Calculated properties

compound	system	theory	remark	result
bare AlN(10-10)	O atom (bonded to C, and to Al of the surface; O-C 1.21 Å, O-surface Al 1.87 Å; one of 2 alike) of intact adsorbed W(CO)6, coverage 1.08 per nm²	PBEsol ΔSCF on r2SCAN+rVV10 geometries	its lab check passed, but had no case like this; at best metastable, as a reacted form is lower; a bond of the surface opens	O 1s core ionization energy (relative to the vacuum level of the surface with no adsorbate, calibrated using one experimental peak) 538.05 eV
diffusion of the interstitial C in bulk θ-CuAl2	-	RPBE+D4	the same calculation in r2SCAN missed its lab check	migration energy 0.87 eV
amorphous mixed oxide of indium, gallium and zinc in the atomic proportions 2:3:1	O atom (bonded to 2 In, 1 Ga and 1 Zn at 1.93 to 2.19 Å), defect-free, quenched sample 3	HSE06 on r2SCAN geometries	such values missed their lab check; a learned potential made the glass	¹⁷O quadrupole coupling constant (C_Q) -2.60 MHz
Rh(acac)3* → Rh(CH3C(O)CHC(CH2)O)(acac)2* + H* on B-modified Rh(211) (B coverage 11.2 nm⁻²)	1.78 nm² cell, acac: acetylacetonate	rev-vdW-DF2	-	d(C–H) at the transition state for the bond being cleaved 1.79 Å; rigid-slab imaginary frequency at the first-order saddle point, given as a positive number 289 cm⁻¹; net charge on the adsorbate at the saddle point (Bader partitioning) -0.85 e; ΔE_ZPE‡ for the forward reaction -0.16 eV